compound & symmetry & system & functional & remark & result & experimental value \\
\hline
Ga3Fe & P4_2/mnm, tetragonal & Pb-on-Ga substitution (2-fold site), 4.17% Pb & r²SCAN & doubtful & calculated largest spacing between adjacent energy levels near the Fermi level 0.203 eV; calculated energy separation between the highest filled and lowest empty states 0.000 eV & - \\
Tl3Cs2Br5 & C2/m, monoclinic & - & r²SCAN & - & calculated largest spacing between adjacent energy levels near the Fermi level 3.204 eV; calculated energy separation between the highest filled and lowest empty states 3.204 eV & - \\
Sn2Pt2SSe7 & P1 & neutral Se-on-Pt antisite (next to 6 Se), 36-atom cell & HSE06 & - & calculated largest spacing between adjacent energy levels near the Fermi level 1.097 eV; calculated energy separation between the highest filled and lowest empty states 1.097 eV & - \\
LiB6C & Amm2, orthorhombic & - & HSE06 & - & calculated largest spacing between adjacent energy levels near the Fermi level 2.101 eV; calculated energy separation between the highest filled and lowest empty states 2.101 eV & - \\
Cd5Zn2STe6 & P1 & - & r2SCAN+rVV10 & - & calculated largest spacing between adjacent energy levels near the Fermi level 1.126 eV; calculated energy separation between the highest filled and lowest empty states 1.126 eV & - \\
Al3Ga3ScN7 & Cm, monoclinic & Cd-on-Al substitution (site 2 of 3), 1 in 9 & SOGGA & - & calculated largest spacing between adjacent energy levels near the Fermi level 2.226 eV; calculated energy separation between the highest filled and lowest empty states 0.000 eV & - \\
Mo4SSe4Te3 & Cm & - & evGW0@r2SCAN & - & calculated largest spacing between adjacent energy levels near the Fermi level 0.954 eV; calculated energy separation between the highest filled and lowest empty states 0.954 eV & - \\
CuHg2BS4 & I-4 & Al substituting for Hg (site 1 of 2), 1 in 8 & HSE06 & doubtful: the k-mesh, or the interpolation on it, may be too coarse & calculated largest spacing between adjacent energy levels near the Fermi level 1.180 eV & - \\
InSc5YN7 & R3m, rhombohedral & Ti-on-Sc substitution (site 2 of 5), 1 in 15 & HSE06 & - & calculated largest spacing between adjacent energy levels near the Fermi level 0.975 eV; calculated energy separation between the highest filled and lowest empty states 0.000 eV & - \\
EuFCl & P4/nmm, tetragonal & - & HSE06 & - & calculated largest spacing between adjacent energy levels near the Fermi level 2.878 eV; calculated energy separation between the highest filled and lowest empty states 2.878 eV; max. atomic spin moment ms 6.861 μ_B & - \\
SrHfO3 & Cmcm & - & DD-RSH-CAM & - & calculated largest spacing between adjacent energy levels near the Fermi level 6.841 eV; calculated energy separation between the highest filled and lowest empty states 6.841 eV & SrHfO3 (cubic perovskite, Pm-3m): band gap = 6.1 eV \\
HfCu2Tl2Se4 & C2/m, monoclinic & - & HSE06 & - & calculated largest spacing between adjacent energy levels near the Fermi level 0.959 eV; calculated energy separation between the highest filled and lowest empty states 0.959 eV & - \\
MgScSnN3 & Cc & P substituting for N (next to 1 Mg, 2 Sc and 1 Sn), 1 in 24 & DD-RSH-CAM & - & calculated largest spacing between adjacent energy levels near the Fermi level 3.316 eV; calculated energy separation between the highest filled and lowest empty states 3.316 eV & - \\
Pb7S2Se2Te3 & C2/m, monoclinic & neutral interstitial Li atom, 42-atom cell & HSE06 & - & calculated largest spacing between adjacent energy levels near the Fermi level 0.835 eV; calculated energy separation between the highest filled and lowest empty states 0.000 eV & - \\
Bi2TlCl7 & P-1, triclinic & neutral Cl vacancy (site 5 of 7), 40-atom cell & HSE06 & - & calculated largest spacing between adjacent energy levels near the Fermi level 2.640 eV; calculated energy separation between the highest filled and lowest empty states 1.182 eV; net spin magnetization integrated over the cell 1 μ_B; max. atomic spin moment ms 0.343 μ_B & - \\
MgZnO2 & P2/m & neutral F interstitial, 32-atom cell & AK13 & doubtful & calculated largest spacing between adjacent energy levels near the Fermi level 0.449 eV & Mg0.5Zn0.5O (alloy): band gap = 4.5 eV (film) \\
GeSb2Se2Te2 & Cm, monoclinic & - & r2SCAN50 & - & calculated largest spacing between adjacent energy levels near the Fermi level 1.720 eV; calculated energy separation between the highest filled and lowest empty states 1.720 eV & - \\
PbCd5S3Te3 & Cm & neutral Te vacancy (next to 2 Cd and 2 Pb), 36-atom cell & GW (G₀W₀@PBEsol) & - & calculated largest spacing between adjacent energy levels near the Fermi level 1.002 eV; calculated energy separation between the highest filled and lowest empty states 1.002 eV & - \\
BiAgLi2Cl6 & R3, rhombohedral & neutral Cl vacancy (site 1 of 2), 30-atom cell & RS-DDH & - & calculated largest spacing between adjacent energy levels near the Fermi level 2.498 eV; calculated energy separation between the highest filled and lowest empty states 2.498 eV; net spin magnetization integrated over the cell 1 μ_B; max. atomic spin moment ms 0.371 μ_B & - \\
In3Ga3Al2P8 & P-4 & neutral Al vacancy (site 2 of 2), 32-atom cell & HSE06 & - & calculated largest spacing between adjacent energy levels near the Fermi level 1.804 eV; calculated energy separation between the highest filled and lowest empty states 0.000 eV & - \\
AsSBr & P2_1/m, monoclinic & Si-on-As substitution, 1 in 8 & r2SCANh & doubtful & calculated largest spacing between adjacent energy levels near the Fermi level 1.231 eV & undoped AsSBr (phase not stated): optical gap = 2.67 eV (absorption edge) \\
Pt2S3Se & - & Bi-on-Pt substitution (site 3 of 3) in a sheet, 1 in 12 & PBEsol & - & calculated largest spacing between adjacent energy levels near the Fermi level 1.031 eV; calculated energy separation between the highest filled and lowest empty states 0.000 eV & - \\
TiHf4S10 & P-3m1, trigonal & - & HSE06+D3(BJ) & - & calculated largest spacing between adjacent energy levels near the Fermi level 1.276 eV; calculated energy separation between the highest filled and lowest empty states 1.276 eV & - \\
ZnO & - & Be-on-Zn substitution, 1 in 18 & DSH & - & calculated largest spacing between adjacent energy levels near the Fermi level 3.371 eV; calculated energy separation between the highest filled and lowest empty states 3.371 eV & undoped ZnO (P63mc): band gap = 3.2 eV (bulk) \\
TiZrHf2O8 & C2/m, monoclinic & neutral Zr-on-Hf antisite defect, 36-atom cell & DD-RSH-CAM & - & calculated largest spacing between adjacent energy levels near the Fermi level 5.252 eV; calculated energy separation between the highest filled and lowest empty states 5.252 eV & - \\
cinnabar-type HgSe & P3_221, trigonal & Pt-on-Hg substitution, 1 in 12 & evGW0@r2SCAN & - & calculated largest spacing between adjacent energy levels near the Fermi level 0.693 eV; calculated energy separation between the highest filled and lowest empty states 0.693 eV & undoped HgSe (F-43m): band gap = 0.0 eV (zero-gap material) \\
ZrCaTeO6 & P312, trigonal & S-on-O substitution, 1 in 18 & HISS & - & calculated largest spacing between adjacent energy levels near the Fermi level 3.927 eV; calculated energy separation between the highest filled and lowest empty states 3.927 eV & - \\
Hf9Se2S16 & C2/m, monoclinic & close pair & HSE06+D3 & - & calculated largest spacing between adjacent energy levels near the Fermi level 1.797 eV; calculated energy separation between the highest filled and lowest empty states 1.797 eV; energy of the pair relative to the two isolated defects 0.008 eV & - \\
PBr5 & Pbcm & neutral O interstitial, 48-atom cell & PBEsol & - & calculated largest spacing between adjacent energy levels near the Fermi level 1.220 eV; calculated energy separation between the highest filled and lowest empty states 1.220 eV & - \\
Zn2HgTe3 & Cc, monoclinic & - & HSE06 & - & calculated largest spacing between adjacent energy levels near the Fermi level 1.378 eV; calculated energy separation between the highest filled and lowest empty states 1.378 eV & - \\
Ti2Cl3I3 & Amm2, orthorhombic & Pb-on-Ti substitution, 1 in 8 & LDA & doubtful: the moment doesn't fit the electron count, so bands are partly filled on this k-mesh & calculated largest spacing between adjacent energy levels near the Fermi level 0.640 eV; calculated energy separation between the highest filled and lowest empty states 0.000 eV & - \\
AlIn4P4As & I-4m2, tetragonal & Zn-on-In substitution (next to 4 P), 25% Zn & PBEsol & - & calculated largest spacing between adjacent energy levels near the Fermi level 0.806 eV; calculated energy separation between the highest filled and lowest empty states 0.000 eV & - \\